Computed values

HSE06 predicts that Al substituting for Be in NaBeP (P-6m2) (12.5% Al) has a computed widest band gap in the vicinity of the Fermi level of 0.937 eV and a computed energy gap between occupied and unoccupied states of 0.000 eV.

HSE06 gives Au substituting for Ag in Ag2HgSnSe2Te2 (C2) (1 in 8) a computed widest band gap in the vicinity of the Fermi level of 0.433 eV and a computed energy gap between occupied and unoccupied states of 0.433 eV.